{"compound": "NaLuS2", "space_group": "R-3m", "system": "gap: HSE06, wavelength: 450, thickness: 500", "method": "r²SCAN+rVV10 with independent particles and HSE06's gap, where absorption reaches 1 per μm", "remark": "by direct transitions alone, 1.08 eV above the indirect gap", "photon energy at which the absorption coefficient reaches 1 μm⁻¹ [eV]": 4.31}